Computed values

1. beta-Mg2P2O7 [C2/m], neutral oxygen vacancy (VO) (site 2 of 3), 33-atom cell: DFT (PBEsol) mean outward NN displacement Δr around the defect -0.429 Å, maximum host-atom displacement Δr_max 0.430 Å
2. SnCdSeTe [R3m], neutral Sn-on-Te antisite, 28-atom cell, from the pure elements: DFT (PBE) formation energy E_f 1.26 eV
3. HfSn2Se6 [C2/m], free-standing 2D crystal, 1 layer: DFT (PBEsol) electron affinity χ 5.67 eV
4. CrF3 [R-3c], substitutional cobalt impurity at the chromium site (CoCr), 1 in 8: PBE0 (remark: doubtful) calculated largest energy gap near the Fermi level 2.543 eV
5. cubic BaPtAs, (001) face, 13.6 Å film: DFT (PBE) E_vac − EF 3.21 eV
6. HfZrSi4 [Amm2], (010) face, 3.7 Å film: DFT (PBE) specific surface energy 1.87 J m-2
7. HfZrSe2Te2 [P2/m], neutral hafnium vacancy (VHf), 24-atom cell, from the pure elements: PBE+D3(BJ) formation energy E_f 4.97 eV
8. CsSrBr3 [Pnma]: HSE06@PBE calculated minimum vertical band gap 5.867 eV